DFT results

According to DFT-PBEsol, LaSeO (I4/mmm, No. 139) (remark: doubtful) has a relative permittivity εr (electronic contribution, averaged over directions) of 6.289, a κl,avg (300 K) of 7.975 W/m·K, a basal-plane (⊥ c) lattice thermal conductivity at T = 300 K of 10.27 W/m·K, a c-axis κ_lat at 300 K of 3.383 W/m·K, a lattice thermal conductivity (κxx + κyy + κzz)/3 at 300 K with one isotope per element of 8.125 W/m·K and an isotropically averaged refractive index n(λ → ∞) of 2.508.